First-principles data

crystal & space group & functional & result \\
\hline
F5 K1 Na1 Nb1 O1 & Pna2$_1$, #33 & r2SCAN & E$_g$ (r2SCAN, no SOC) 5.21 eV \\
Tl4Y3US8 & R-3m & r2SCAN+rVV10 & hole eff. mass (ab plane) 2.2 mₑ; m*$_h$,∥c 6.0 mₑ \\
Cs2CuHgBr5 & Cmc21 & r2SCAN+rVV10 & theoretical minimum direct band gap with spin-orbit coupling 0.87 eV \\
sodium thallium fluoride (Na$_4$TlF$_5$) & C2/m, #12 & r2SCAN & ΔE$_f$ -2.7 eV/atom \\